Simulation summary

Within r2SCAN on r2SCAN+rVV10 geometries, a surface Al atom (bonded to F and 3 O; 1.6 Å below the adsorbate-free surface's top heavy atom) beside intact adsorbed NH3 on amorphous Al2O3 surface with F at an areal density of 7.2 atoms/nm² (0.90 nm⁻² coverage) (remark: one small patch, and a learned potential made the glass; the surface is metastable, as it has a lower form; a bond of the surface opens) is found to have a net Bader charge of the aluminum atom in the ground state of 2.50 e and an Al Bader charge (core-hole state, incl. hole charge) of 2.96 e.